Calculated properties

The Mössbauer signal from 99Ru nuclei in monoclinic gold ruthenium bromide Au2RuBr6 in C2/c was studied in r2SCAN+rVV10, where its δ(Ru) relative to metallic Ru equals -0.51 mm/s, its Ru quadrupole coupling constant equals 0.87 mm/s, its electric field gradient (EFG) V_zz at ruthenium nuclei equals 11.3 ×10²¹ V/m² and its EFG asymmetry parameter η at the Ru site equals 0.31.
The Mössbauer signal from 99Ru nuclei in monoclinic strontium lanthanum ruthenium oxide Sr2LaRuO6 in P21/c was studied in DFT (r2SCAN), where its δ(Ru) relative to metallic Ru equals 0.06 mm/s, its Ru quadrupole coupling constant equals 0.08 mm/s, its electric field gradient (EFG) V_zz at ruthenium nuclei equals 1.01 ×10²¹ V/m² and its EFG asymmetry parameter η at the Ru site equals 0.68.
Within DFT (r2SCAN), the Mössbauer signal from 99Ru nuclei in hexagonal Mg3Ru3Ge2Si in P-62m is found to have a δ(Ru) relative to metallic Ru of -0.49 mm/s, a Ru quadrupole coupling constant of 0.40 mm/s, an electric field gradient (EFG) V_zz at ruthenium nuclei of 5.19 ×10²¹ V/m² and an EFG asymmetry parameter η at the Ru site of 0.07.
Within DFT (r2SCAN), the Mössbauer signal from 99Ru nuclei in monoclinic intermetallic Ni4RuPt3 in C2/m is found to have a δ(Ru) relative to metallic Ru of -0.22 mm/s, a Ru quadrupole coupling constant of 0.14 mm/s, an electric field gradient (EFG) V_zz at ruthenium nuclei of 1.85 ×10²¹ V/m² and an EFG asymmetry parameter η at the Ru site of 0.26.
The Mössbauer signal from 99Ru nuclei in monoclinic intermetallic Y3Ru2Ga4 in C2/m was studied in DFT (r2SCAN), where its δ(Ru) relative to metallic Ru equals -0.34 mm/s, its Ru quadrupole coupling constant equals 0.31 mm/s, its electric field gradient (EFG) V_zz at ruthenium nuclei equals 4.03 ×10²¹ V/m² and its EFG asymmetry parameter η at the Ru site equals 0.93.
Within DFT (r2SCAN), the Mössbauer signal from 99Ru nuclei in cubic intermetallic Ru2FeGa in Fm-3m is found to have a δ(Ru) relative to metallic Ru of -0.39 mm/s, a Ru quadrupole coupling constant of 0.05 mm/s, an electric field gradient (EFG) V_zz at ruthenium nuclei of 0.68 ×10²¹ V/m² and an EFG asymmetry parameter η at the Ru site of 0.00.
The Mössbauer signal from 99Ru nuclei in orthorhombic protactinium ruthenium boride PaRuB4 in Cmmm was studied in DFT (r2SCAN), where its δ(Ru) relative to metallic Ru equals -0.22 mm/s, its Ru quadrupole coupling constant equals -0.11 mm/s, its electric field gradient (EFG) V_zz at ruthenium nuclei equals -1.46 ×10²¹ V/m² and its EFG asymmetry parameter η at the Ru site equals 0.59.
The Mössbauer signal from 99Ru nuclei in orthorhombic magnesium cobalt ruthenium antimonide Mg2CoRuSb2 in Ibam was studied in DFT (r2SCAN), where its δ(Ru) relative to metallic Ru equals -0.60 mm/s, its Ru quadrupole coupling constant equals 0.13 mm/s, its electric field gradient (EFG) V_zz at ruthenium nuclei equals 1.64 ×10²¹ V/m² and its EFG asymmetry parameter η at the Ru site equals 0.68.
Within DFT (r2SCAN), the Mössbauer signal from 99Ru nuclei in orthorhombic vanadium ruthenium boride V2RuB2 in Cmmm is found to have a δ(Ru) relative to metallic Ru of 0.00 mm/s, a Ru quadrupole coupling constant of -0.22 mm/s, an electric field gradient (EFG) V_zz at ruthenium nuclei of -2.90 ×10²¹ V/m² and an EFG asymmetry parameter η at the Ru site of 0.88.
Within DFT (r2SCAN), the 99Ru Mössbauer spectrum of CaRu4Sn6 in I-42m is found to have a δ(Ru) relative to metallic Ru of -0.50 mm/s, a Ru quadrupole coupling constant of 0.45 mm/s, an electric field gradient (EFG) V_zz at ruthenium nuclei of 5.77 ×10²¹ V/m² and an EFG asymmetry parameter η at the Ru site of 0.38.
The Mössbauer signal from 99Ru nuclei in cubic intermetallic NbFeRuAl in F-43m was studied in DFT (r2SCAN), where its δ(Ru) relative to metallic Ru equals -0.12 mm/s and its Ru quadrupole coupling constant equals 0.00 mm/s.
The Mössbauer signal from 99Ru nuclei in triclinic RuBr2F6 in P-1 was studied in r2SCAN+rVV10, where its δ(Ru) relative to metallic Ru equals 0.08 mm/s, its Ru quadrupole coupling constant equals -0.15 mm/s, its electric field gradient (EFG) V_zz at ruthenium nuclei equals -2.00 ×10²¹ V/m² and its EFG asymmetry parameter η at the Ru site equals 0.35.
The 99Ru Mössbauer spectrum of Ta6Fe5Ru in Cmmm was studied in DFT (r2SCAN), where its δ(Ru) relative to metallic Ru equals 0.26 mm/s, its Ru quadrupole coupling constant equals -0.12 mm/s, its electric field gradient (EFG) V_zz at ruthenium nuclei equals -1.49 ×10²¹ V/m² and its EFG asymmetry parameter η at the Ru site equals 0.57.
The Mössbauer signal from 99Ru nuclei in tetragonal La2RuPN in P4/nmm was studied in DFT (r2SCAN), where its δ(Ru) relative to metallic Ru equals -0.35 mm/s, its Ru quadrupole coupling constant equals 0.24 mm/s, its electric field gradient (EFG) V_zz at ruthenium nuclei equals 3.10 ×10²¹ V/m² and its EFG asymmetry parameter η at the Ru site equals 0.00.
The Mössbauer signal from 99Ru nuclei in orthorhombic intermetallic TiV2Ru in Immm was studied in DFT (r2SCAN), where its δ(Ru) relative to metallic Ru equals 0.18 mm/s, its Ru quadrupole coupling constant equals -0.46 mm/s, its electric field gradient (EFG) V_zz at ruthenium nuclei equals -5.91 ×10²¹ V/m² and its EFG asymmetry parameter η at the Ru site equals 0.08.
Within DFT (r2SCAN), the Mössbauer signal from 99Ru nuclei in hexagonal intermetallic La5RuSn3 in P63/mcm is found to have a δ(Ru) relative to metallic Ru of 0.43 mm/s, a Ru quadrupole coupling constant of -0.07 mm/s, an electric field gradient (EFG) V_zz at ruthenium nuclei of -0.88 ×10²¹ V/m² and an EFG asymmetry parameter η at the Ru site of 0.00.